Compound; Space group; Case; Functional; Remark; Result
Au4Al3; I4/mmm; (110) surface, 9.8 Å film; SCAN+rVV10; -; work function 4.9 eV
RhIr6Ti; Fm-3m; Au substituting for Rh (Au_Rh), 1 in 4; HISS; -; density of states within about 0.4 eV of the Fermi level 0.551 states/eV per atom
Zr3HfSb2As2; P3m1; Zn substituting for As (Zn_As) (next to 6 Zr), 1 in 8; r2SCAN+SOC; -; substitution energy 2.8 eV
Sc5As4Se; I4/m; -; DFT (PBEsol); without LO-TO splitting; top optical phonon 258 cm-1
SnPbLa2O6; R3; -; MACE-MPA-0 (machine-learned potential); -; "shear modulus (Hill average) 32.68 GPa; Young's modulus (Hill average) 88.46 GPa; elastic constant C11 173.9 GPa; elastic constant C12 107.3 GPa; elastic constant C13 76.98 GPa; elastic constant C33 99.48 GPa"
Cu6Mg6Ca; C2/m; Zn substituting for Cu (Zn_Cu) (site 2 of 2), 1 in 12; DFT (PBEsol); -; substitution energy -0.2 eV
SnAu2BaSe4; I222; -; DFT (PBEsol); -; hole mass (harmonic mean over directions) 0.396 m_e
CuAl2-type NiTa2; -; -; r2SCAN+SOC; -; density of states within about 0.4 eV of the Fermi level 0.829 states/eV per atom
Al5InSc6; C2/m; Cd substituting for Al (Cd_Al) (site 3 of 3), 1 in 10; HSE06 hybrid DFT; doubtful: it includes the strain energy of another functional's geometry; substitution energy 0.3 eV
VW3S7Te; P3m1; Ga substituting for W (Ga_W) (site 1 of 3), 1 in 12; r2SCAN+D3(BJ); doubtful: it includes the strain energy of another functional's geometry; substitution energy 4.3 eV
InAlBSb3; Imm2; neutral Sb-on-Al antisite, 30-atom cell, from the pure elements; r2SCAN meta-GGA; -; defect formation energy 2.2 eV
Ta3ZrMg5; Imm2; -; r2SCAN+rVV10; doubtful: it includes the strain energy of another functional's geometry; energy of mixing from Mg5Zr4 and Mg5Ta4 in the I4/mmm structure 5.838 meV/atom
AuKRbAs; Ama2; -; DFT (PBEsol); -; elastic Debye temperature 139.6 K
Zr2PtGe; P21/m; -; MACE-MPA-0 (machine-learned potential); -; energy of formation -0.9 eV/atom
LiSbS; P21/m; (010) surface, 10.9 Å film; r2SCAN meta-GGA; -; work function 4.3 eV
D03 Fe3Ga; Fm-3m; Sc substituting for Ga, 25% Sc; r2SCAN meta-GGA; -; "lattice constant a 5.861 Å; mean distance from the doped site to its 8 nearest neighbours 2.580 Å; change in volume per atom 3.431 %"